[PBE+D3(BJ)] monoclinic Bi4Sb4Se6Te5S [#6]: E_mix (ref. Bi2Sb2Se3Te3 and Bi2Sb2Se3S3, both R3m) = -3.024 meV per atom